Calculated properties

HISS run on interstitial H in amorphous InGaZnO4 of low density (5.24 g/cm³), mean over samples (remark: a learned potential made the glass; not checked against measurements) finished: (+1/-1) CTL below the CBM (minimum-energy site for each charge, hydridic H only at -1) = -0.34 eV